Compound  Case  Theory  Remark  Result
a-In–Ga–Zn–O with cation ratio In:Ga:Zn = 2:1:2  O atom (neighbours In at 2.06 Å (which has 6 O), In at 2.08 Å (4 O), In at 2.16 Å (5 O)), sample 7, generated by quenching, no defect introduced, smeared by 1 eV, energy axis anchored to the peak position measured for ZnO  r²SCAN with half a core hole  not checked against measurements; a learned potential made the glass  peak cross-section of the O K-edge absorption (1st of 3 peaks) 0.92 Mb; peak cross-section of the O K-edge absorption (2nd of 3 peaks) 0.99 Mb; peak cross-section of the O K-edge absorption (3rd of 3 peaks) 0.84 Mb
isolated Zn adatom at the B-type step (triangular microfacet) on Ir(111)  -  transition-state theory on RPBE with r²SCAN+rVV10's prefactor  the same calculation in r2SCAN+rVV10 missed its lab check on barriers; only a scale, as the barrier is under 3 kT  rate per path of descending the step by a hop (400 °C) 2.1e+11 s⁻¹